First-principles data

Task: estimate the r2SCAN+D3(BJ) result for WSSe [Pm] (+1.5% uniaxial strain along [001]).
Answer: directionally averaged hole effective mass (harmonic mean) 0.780 m₀